{"compound": "InBSb2", "space_group": "P3m1", "system": "-1.6% biaxial strain in the (11-20) plane", "method": "MACE-MPA-0 (machine-learned potential)", "average volume per atom [A^3/atom]": 25.9}
{"compound": "MgAl", "space_group": "Fd-3m", "method": "rSCAN", "remark": "doubtful", "electronic DOS in a window of about ±0.2 eV centered on the Fermi energy [states/eV per atom]": 0.412}